Simulation summary

| formula | symmetry | method | result |
|---|---|---|---|
| SrPdCuSi$_{2}$ | I$\bar{4}$m2 | r2SCAN | interband contribution to ε$_{2}$ at 0.5 eV 38; interband contribution to ε$_{2}$ at 0.75 eV 24; interband contribution to ε$_{2}$ at 1 eV 16; interband contribution to ε$_{2}$ at 1.25 eV 14; interband contribution to ε$_{2}$ at 1.5 eV 11; interband contribution to ε$_{2}$ at 2 eV 7.9 |
| CaPdGa | P$\bar{6}$2m | r2SCAN | interband contribution to ε$_{2}$ at 3 eV 7.6; interband contribution to ε$_{2}$ at 5 eV 4.4 |